Simulation summary

ZnAs2 (zinc diarsenide) [P43212, no. 96], (001) surface plane, film thickness 14.5 Å by HSEsol -> electron affinity χ 3.4 eV